Calculated properties

V₇SbO₂₀ (No. 1) | r2SCAN+rVV10 | lowest optical vibration 66 cm⁻¹ | highest vibration at Γ, with the longitudinal shift 1076 cm⁻¹